Simulation summary

Within ωB97X-D3(BJ), the product complex of the gas-phase ligand exchange Ni(CH2CHCH2)Cp + SiH2I2 → NiCpI + SiH2ICH2CHCH2 (singlet spin state) is found to have a Si–C distance (bond formed in the reaction) of 1.87 angstrom and a MBO of the Si–C bond that forms in the reaction of 1.05.